β-SiC, O-vacancy pair (OC–VC), 3C polytype, charge +1, spin 1/2, about Cs symmetry, nucleus: C with 4 Si at 1.87 to 1.90 Å, 1.87 Å from the atom with the most spin, mean of 2 alike by PBEsol on HSE06 geometries => A_iso(¹³C) 18.5 MHz, dipolar ¹³C hyperfine coupling constant T (A∥ = a_iso + 2T) 4.97 MHz, net spin within the atom's Voronoi cell 0.050 electrons
diamond (C), H interstitial defect (Hᵢ), charge 0, spin 1/2, about D3d symmetry, nucleus: C with 4 C at 1.54 to 1.56 Å, 2.53 Å from the atom with the most spin, mean of 12 alike by PBEsol on HSE06 geometries => A_iso(¹³C) 5.58 MHz, dipolar ¹³C hyperfine coupling constant T (A∥ = a_iso + 2T) 0.75 MHz, net spin within the atom's Voronoi cell 0.005 electrons